First-principles data

[DFT (r2SCAN)] amorphous phase of In-Ga-Zn-O with 2:3:1 cation stoichiometry, O atom (bonded to 2 Ga and 1 Zn; 2.62 Å from the defect) at interstitial H (charge -1; as a hydroxyl; nearest metals Ga at 2.6 Å, Ga at 2.6 Å, Ga at 2.8 Å, Ga at 3.4 Å and Zn at 3.4 Å) (remark: such values missed their lab check; a learned potential made the glass; it may ionize in a larger cell; metals trap two of the electrons, and in HSE06 such forms are almost never as stable as charge +1): ¹⁷O quadrupolar coupling constant C_Q = 4.39 MHz, asymmetry parameter of the nuclear quadrupole interaction = 0.81
[HSE06 on r2SCAN geometries] amorphous In-Ga-Zn oxide (In:Ga:Zn = 2:1:3), O atom (bonded to 2 In, 1 Ga and 1 Zn; 3.74 Å from the defect) at interstitial H (charge -1; as H on metal; nearest metals In at 1.9 Å, In at 2.0 Å, In at 3.0 Å, Zn at 3.5 Å and Zn at 3.6 Å) (remark: such values missed their lab check; a learned potential made the glass; usually not the lowest form at this charge; includes a lasting rearrangement of the glass): ¹⁷O quadrupolar coupling constant C_Q = -1.86 MHz
[LAK on r2SCAN geometries] amorphous indium zinc oxide with an atomic In:Zn ratio of 1:2, O atom (bonded to 2 In and 2 Zn; 3.56 Å from the defect) at an O vacancy holding two H (charge 0; as two H on metals; the missing O was bonded to 1 In and 3 Zn; nearest metals Zn at 1.9 Å, Zn at 2.0 Å, In at 2.1 Å, Zn at 2.7 Å and Zn at 2.9 Å) (remark: such values missed their lab check; a learned potential made the glass): ¹⁷O quadrupolar coupling constant C_Q = -2.23 MHz
[HSE06 on r2SCAN geometries] amorphous phase of In-Ga-Zn-O with 2:1:2 cation stoichiometry, O atom (bonded to 2 In and 2 Zn; 3.14 Å from the defect) at an O vacancy holding one H (charge -1; as H on metal; the missing O was bonded to 3 In and 1 Ga; nearest metals Ga at 1.8 Å, In at 2.2 Å, In at 2.4 Å, In at 2.5 Å and Ga at 3.4 Å) (remark: such values missed their lab check; a learned potential made the glass; it may ionize in a larger cell; metals trap two of the electrons, and in HSE06 such forms are almost never as stable as charge +1; the sign means little, as η is near 1): ¹⁷O quadrupolar coupling constant C_Q = -2.02 MHz
[HSE06 on r2SCAN geometries] amorphous phase of In-Ga-Zn-O with 1:1:2 cation stoichiometry, O atom (bonded to 2 In and 2 Zn at 1.90 to 2.24 Å), pristine structure from quench run 8 (remark: such values missed their lab check; a learned potential made the glass): ¹⁷O quadrupolar coupling constant C_Q = 2.62 MHz
[LAK on r2SCAN geometries] amorphous In-Ga oxide (In:Ga = 1:5), O atom (bonded to 1 In and 2 Ga; 3.85 Å from the defect) at an O vacancy holding one H (charge -1; as H on metal; the missing O was bonded to 4 Ga; nearest metals Ga at 1.4 Å, Ga at 1.8 Å, Ga at 2.3 Å, Ga at 2.5 Å and Ga at 3.3 Å) (remark: such values missed their lab check; a learned potential made the glass; it may ionize in a larger cell; metals trap two of the electrons, and in HSE06 such forms are almost never as stable as charge +1): ¹⁷O quadrupolar coupling constant C_Q = 4.43 MHz
[DFT (r2SCAN)] amorphous phase of In-Ga-Zn-O with 3:2:1 cation stoichiometry, O atom (neighbours Ga at 1.86 Å (which has 4 O), Zn at 1.92 Å (4 O), In at 2.15 Å (5 O); 2.91 Å from the defect) at an O vacancy (charge 0; the missing O was bonded to 3 In; nearest metals In at 1.7 Å, In at 2.0 Å, In at 2.3 Å, Ga at 3.0 Å and Ga at 3.5 Å) (remark: such values missed their lab check; a learned potential made the glass): ¹⁷O quadrupolar coupling constant C_Q = 5.16 MHz, asymmetry parameter of the nuclear quadrupole interaction = 0.34
[HSE06 on r2SCAN geometries] amorphous gallium zinc oxide with an atomic Ga:Zn ratio of 5:1, O atom (bonded to 3 Ga; 2.67 Å from the defect) (the higher in coupling of 2 such) at an O vacancy holding two H (charge +2; as one H on metal and a hydroxyl; the missing O was bonded to 3 Ga; nearest metals Ga at 1.8 Å, Ga at 1.8 Å, Ga at 2.5 Å, Ga at 3.3 Å and Ga at 3.4 Å) (remark: such values missed their lab check; a learned potential made the glass): ¹⁷O quadrupolar coupling constant C_Q = 5.86 MHz